Calculated properties

| formula | symmetry | system | theory | remark | mean electron mass [electron masses] |
|---|---|---|---|---|---|
| Cs4BiTaCl12 | R-3m, no. 166 | (0001) biaxial strain, ε_∥ = +1%, ε_⊥ = 0 | PBE | doubtful: the result may have an error that comes from the set-up or the analysis | 5.25 |
| Mg3Zn3SSe5 | Cm, no. 8 | +0.75% equibiaxial strain in (001) | PBE | - | 0.14 |
| InAl6Sb7 | R3m, no. 160 | - | PBE | - | 0.06 |
| Mg6ZnO7 | R-3m, no. 166 | - | WC | - | 0.39 |